DFT results

PBE0-D3(BJ) predicts that the gas-phase reaction Hf(NMe2)3(O2CH) → Hf(NMe2)3 + O2CH has a shortest Hf-O distance to the leaving ligand in the reactant of 2.247 angstrom, an upper end of the range of Hf–O distances to the leaving ligand in the optimized reactant structure of 2.310 angstrom, a summed Wiberg-Mayer bond order to the departing ligand of 0.68, an atoms-in-molecules (AIM) charge on the leaving ligand in the reactant of -0.78 e and an unrelaxed electronic dissociation energy of 592 kJ mol⁻¹.

PBE0-D3(BJ) predicts that the gas-phase reaction HfCl3(acac) → HfCl3 + acac (acac: acetylacetonato) has a shortest Hf-O distance to the leaving ligand in the reactant of 2.047 angstrom, an upper end of the range of Hf–O distances to the leaving ligand in the optimized reactant structure of 2.115 angstrom, a summed Wiberg-Mayer bond order to the departing ligand of 1.14, an atoms-in-molecules (AIM) charge on the leaving ligand in the reactant of -0.63 e and an unrelaxed electronic dissociation energy of 643 kJ mol⁻¹.